1. HfSnS3 in Pnma: HSE06 ΔHf -1.2 eV per atom